Simulation summary

Within transition-state theory with Eckart tunneling on PW6B95-D3(BJ)//ωB97X-D3(BJ), the gas-phase abstraction Sc(Me-amd)Cp2 + H → Sc(CH3NC(CH2)NCH3)Cp2 + H2 (Me-amd: N,N'-dimethylacetamidinate) (remark: not checked against measurements) is found to have a log₁₀ of the second-order rate constant (cm³ molecule⁻¹ s⁻¹) in the infinite-pressure limit at 100 °C of -14.2, a log₁₀ of the second-order rate constant (cm³ molecule⁻¹ s⁻¹) in the infinite-pressure limit at 200 °C of -13.6, a log₁₀ of the second-order rate constant (cm³ molecule⁻¹ s⁻¹) in the infinite-pressure limit at 300 °C of -13.2 and a log₁₀ of the second-order rate constant (cm³ molecule⁻¹ s⁻¹) in the infinite-pressure limit at 400 °C of -12.8.